| Crystal | Case | Functional | Remark | Bare-surface work function Φ0 [eV] |
|---|---|---|---|---|
| bare Ir(111) surface | ordered monolayer of the phosphonic acid C11H25O3P (R-PO(OH)2 → RPO3H* + ½ H2, R = undecyl), coverage 5.24 molecules nm⁻², 1 per surface cell | rev-vdW-DF2 | not checked against measurements | 5.79 |
| bare Al(111) surface | ordered monolayer of the phosphonic acid C12H27O3P (R-PO(OH)2 → RPO3H* + ½ H2, R = dodecyl), coverage 4.15 molecules nm⁻², 2 per surface cell | rev-vdW-DF2 | not checked against measurements | 4.25 |
| bare Cu(110) surface | ordered monolayer of the phosphonic acid C6H7O3P (R-PO(OH)2 → RPO3H* + ½ H2, R = phenyl), coverage 4.46 molecules nm⁻², 2 per surface cell | optB88-vdW on rev-vdW-DF2 geometries | not checked against measurements; noisy by about 0.05 eV | 4.74 |